When TiMo2Al2 (P4/mbm) is calculated with DFT (LDA), the electronic density of states near the Fermi level (within about 0.2 eV) is 0.384 states/eV per atom.

We ran CHGNet 0.3.0+D3(BJ) (machine-learned potential) on La3GaO6 (Cmc2_1) (pressure: 12 GPa) and found that its average volume per atom is 14.4 Å3/atom.

When Na2CaPbCl6 (R3) is calculated with DFT-PBEsol, the conduction-band effective mass is 1.38 m0.

When MgAg2Sn (P4/mmm) is calculated with DFT-PBEsol, the electronic density of states near the Fermi level (within about 0.2 eV) is 0.298 states/eV per atom, the VRH shear modulus G is 24.36 GPa, the VRH Young's modulus is 66.36 GPa, the single-crystal elastic constant C11 is 116.5 GPa, the single-crystal elastic constant C12 is 55.18 GPa and the single-crystal elastic constant C13 is 67.17 GPa.

When ordered Mo0.5W1.5Ta (Cmm2) is calculated with r2SCAN+SOC, the formation energy is -0.04 eV per atom.

We ran rVV10 on Bi3SbTe6 (Pm) and found that its calculated band-gap energy is 0.17 eV.

When PbB2HfO6 (R-3) is calculated with DFT-r2SCAN (remark: without LO-TO splitting), the highest phonon wavenumber at q = 0 (without LO–TO splitting) is 1250 cm^-1.

When LaPtP (P-6m2) is calculated with HSE03+SOC, the electronic density of states near the Fermi level (within about 0.2 eV) is 0.319 states/eV per atom and the average vF is 3.653 10⁵ m/s.